First-principles data

According to r²SCAN, molybdenum interstitial migration in polar orthorhombic hafnium oxide in Pca2₁ (path: the lowest for long-range travel along one line, charge +2) (remark: a change of spin could lower the barrier; a rival form or path lies close; not checked against measurements) has a diffusion barrier at -1.5% volume change under isotropic (hydrostatic) strain of 2.974 eV, a diffusion barrier at +1.5% volume change under isotropic (hydrostatic) strain of 2.980 eV, a hopping barrier at ε = -1% under uniaxial stress σ ∥ [100] of 2.982 eV and a hopping barrier at ε = +1% under uniaxial stress σ ∥ [100] of 2.993 eV.
According to r²SCAN, gold interstitial migration in 3C-silicon carbide in F4̄3m (path: the lowest for long-range travel, charge +1) (remark: not checked against measurements) has a diffusion barrier at -1.5% volume change under isotropic (hydrostatic) strain of 1.782 eV, a diffusion barrier at +1.5% volume change under isotropic (hydrostatic) strain of 1.694 eV, a diffusion barrier with -2% equibiaxial strain applied in the (001) plane (most favourable orientation) of 1.739 eV, a diffusion barrier with +2% equibiaxial strain applied in the (001) plane (most favourable orientation) of 1.601 eV, a diffusion barrier for the most favourable orientation under uniaxial [110] loading, strain -1% of 1.651 eV and a diffusion barrier for the most favourable orientation under uniaxial [110] loading, strain +1% of 1.585 eV.
At the GGA-PBEsol level, V migration by the vacancy mechanism in Rh in Fm-3m (path: the lowest for long-range travel, on Rh's site, paired with a vacancy of Rh) (remark: a rival form or path lies close; this method missed its lab check) shows a diffusion barrier at -1.5% volume change under isotropic (hydrostatic) strain of 1.808 eV, a diffusion barrier at +1.5% volume change under isotropic (hydrostatic) strain of 1.666 eV, a diffusion barrier with -2% equibiaxial strain applied in the (111) plane (most favourable orientation) of 1.765 eV, a diffusion barrier with +2% equibiaxial strain applied in the (111) plane (most favourable orientation) of 1.511 eV, a diffusion barrier for the most favourable orientation under uniaxial [100] loading, strain -1% of 1.710 eV and a diffusion barrier for the most favourable orientation under uniaxial [100] loading, strain +1% of 1.637 eV.
According to GGA-PBEsol, diffusion of the Cu(Al)-V(Al) complex in aluminum (Al) in Fm3̄m (path: the lowest for long-range travel) (remark: a rival form or path lies close; this method missed its lab check) has a diffusion barrier at -1.5% volume change under isotropic (hydrostatic) strain of 0.618 eV, a diffusion barrier at +1.5% volume change under isotropic (hydrostatic) strain of 0.552 eV, a diffusion barrier with -2% equibiaxial strain applied in the (111) plane (most favourable orientation) of 0.601 eV, a diffusion barrier with +2% equibiaxial strain applied in the (111) plane (most favourable orientation) of 0.517 eV, a diffusion barrier for the most favourable orientation under uniaxial [100] loading, strain -1% of 0.594 eV and a diffusion barrier for the most favourable orientation under uniaxial [100] loading, strain +1% of 0.563 eV.
At the r²SCAN level, lithium interstitial migration in wurtzite gallium nitride in P6₃mc (path: the lowest for long-range travel along one line, charge +1) (remark: a rival form or path lies close; not checked against measurements) shows a diffusion barrier at -1.5% volume change under isotropic (hydrostatic) strain of 1.191 eV, a diffusion barrier at +1.5% volume change under isotropic (hydrostatic) strain of 1.134 eV, a migration energy at -2% biaxial strain in the (001) plane of 1.351 eV, a migration energy at +2% biaxial strain in the (001) plane of 0.986 eV, a hopping barrier at ε = -1% under uniaxial stress σ ∥ [100] of 1.193 eV and a hopping barrier at ε = +1% under uniaxial stress σ ∥ [100] of 1.132 eV.
According to r²SCAN, platinum interstitial migration in α-quartz silica in P3₂21 (path: the lowest for long-range travel along one line, charge 0) (remark: a rival form or path lies close; not checked against measurements) has a diffusion barrier at -1.5% volume change under isotropic (hydrostatic) strain of 0.470 eV, a diffusion barrier at +1.5% volume change under isotropic (hydrostatic) strain of 0.466 eV, a migration energy at -2% biaxial strain in the (001) plane of 0.508 eV, a migration energy at +2% biaxial strain in the (001) plane of 0.440 eV, a diffusion barrier for the most favourable orientation under uniaxial [100] loading, strain -1% of 0.473 eV and a diffusion barrier for the most favourable orientation under uniaxial [100] loading, strain +1% of 0.465 eV.
According to GGA-PBEsol, diffusion of the Mg(Mo)-V(Mo) complex in molybdenum (Mo) in Im3̄m (path: the lowest for long-range travel) (remark: a rival form or path lies close; this method missed its lab check) has a diffusion barrier at -1.5% volume change under isotropic (hydrostatic) strain of 1.343 eV, a diffusion barrier at +1.5% volume change under isotropic (hydrostatic) strain of 1.348 eV, a diffusion barrier with -2% equibiaxial strain applied in the (110) plane (most favourable orientation) of 1.243 eV, a diffusion barrier with +2% equibiaxial strain applied in the (110) plane (most favourable orientation) of 1.286 eV, a diffusion barrier for the most favourable orientation under uniaxial [100] loading, strain -1% of 1.330 eV and a diffusion barrier for the most favourable orientation under uniaxial [100] loading, strain +1% of 1.336 eV.
According to r²SCAN, boron interstitial migration in wurtzite aluminum nitride in P6₃mc (path: the lowest for long-range travel within one plane, charge +3) (remark: not checked against measurements) has a diffusion barrier at -1.5% volume change under isotropic (hydrostatic) strain of 1.144 eV, a diffusion barrier at +1.5% volume change under isotropic (hydrostatic) strain of 1.090 eV, a migration energy at -2% biaxial strain in the (001) plane of 1.357 eV, a migration energy at +2% biaxial strain in the (001) plane of 0.949 eV, a diffusion barrier for the most favourable orientation under uniaxial [100] loading, strain -1% of 1.102 eV and a diffusion barrier for the most favourable orientation under uniaxial [100] loading, strain +1% of 1.050 eV.
According to r²SCAN, diffusion of the Si(Ga)-V(Ga) complex in monoclinic gallium oxide (path: the lowest for long-range travel within one plane, charge -2) (remark: depends on the cell's size; a rival form or path lies close; not checked against measurements) has a diffusion barrier at -1.5% volume change under isotropic (hydrostatic) strain of 3.186 eV, a diffusion barrier at +1.5% volume change under isotropic (hydrostatic) strain of 3.071 eV, a migration energy at -2% biaxial strain in the (001) plane of 3.442 eV, a migration energy at +2% biaxial strain in the (001) plane of 2.896 eV, a hopping barrier at ε = -1% under uniaxial stress σ ∥ [100] of 3.116 eV and a hopping barrier at ε = +1% under uniaxial stress σ ∥ [100] of 3.155 eV.
At the r²SCAN level, chlorine interstitial migration in cubic indium oxide (path: the lowest for long-range travel, charge +1) (remark: a rival form or path lies close; not checked against measurements) shows a diffusion barrier at -1.5% volume change under isotropic (hydrostatic) strain of 1.423 eV, a diffusion barrier at +1.5% volume change under isotropic (hydrostatic) strain of 1.403 eV, a diffusion barrier with -2% equibiaxial strain applied in the (001) plane (most favourable orientation) of 1.247 eV, a diffusion barrier with +2% equibiaxial strain applied in the (001) plane (most favourable orientation) of 1.311 eV, a diffusion barrier for the most favourable orientation under uniaxial [110] loading, strain -1% of 1.428 eV and a diffusion barrier for the most favourable orientation under uniaxial [110] loading, strain +1% of 1.434 eV.